First-principles data

Formula & Symmetry & Case & Method & Remark & Result \\
\hline
Rb4SeTe & R-3m, No. 166 & - & TM & doubtful & hole effective mass (harmonic mean over directions) 2.599 mₑ \\
Cd4Zn4Te3S5 & Cm, No. 8 & - & PBEsol & - & hole effective mass (harmonic mean over directions) 0.318 mₑ; energy relative to the composition-weighted average of CdZnTe2 and CdZnS2 in their P3m1 forms 30.64 meV/atom \\
SnSiS3 & R3c, No. 161 & - & rev-vdW-DF2 & - & hole effective mass (harmonic mean over directions) 0.389 mₑ \\
MgCd2SSe2 & Imm2, No. 44 & - & vdW-DF & doubtful & hole effective mass (harmonic mean over directions) 0.367 mₑ \\
Mg2HgO3 & C2/m, No. 12 & - & TASK & - & hole effective mass (harmonic mean over directions) 1.009 mₑ \\
TiSnPtS6 & R3 & sheet, 4 layers & r²SCAN+D3(BJ) & - & hole effective mass (harmonic mean over directions) 3.418 mₑ \\
Sr2La2O5 & Cmce, No. 64 & - & SOGGA & doubtful & hole effective mass (harmonic mean over directions) 1.507 mₑ \\
RbCdIrCl6 & P312, No. 149 & - & TASK & doubtful & hole effective mass (harmonic mean over directions) 3.511 mₑ \\
Ba3SrMg2Si4O14 & Cm & - & r²SCAN & doubtful & hole effective mass (harmonic mean over directions) 3.597 mₑ \\
Nb4Co3IrPb4 & P-43m, No. 215 & - & r²SCAN & doubtful & hole effective mass (harmonic mean over directions) 1.293 mₑ \\
BaAl2S4 & Cccm & - & OFR2 & - & hole effective mass (harmonic mean over directions) 0.852 mₑ \\
CsLi2Sb & Pmmn, No. 59 & - & r²SCAN+SOC & doubtful & hole effective mass (harmonic mean over directions) 0.403 mₑ \\
CaNb2O6 & C2/m & - & SG4 & - & hole effective mass (harmonic mean over directions) 1.474 mₑ \\
ZnCd5Se3S3 & Pm, No. 6 & - & PBEsol & - & hole effective mass (harmonic mean over directions) 0.212 mₑ; GH 18.05 GPa; VRH-averaged elastic modulus E 49.12 GPa; highest Gamma-point phonon wavenumber of the calculated cell 299.5 cm⁻¹; polycrystalline Poisson's ratio ν (Hill average) 0.360; isotropic aggregate VP 3.981 km/s \\
ZrVO4F & C2/m, No. 12 & - & LDA+U & doubtful & hole effective mass (harmonic mean over directions) 5.023 mₑ \\
NaLa2TlSeS3 & Pm, No. 6 & - & r²SCAN & - & hole effective mass (harmonic mean over directions) 0.392 mₑ; energy relative to the composition-weighted average of NaLa2TlSe4 and NaLa2TlS4 in their P2/m forms 4.665 meV/atom \\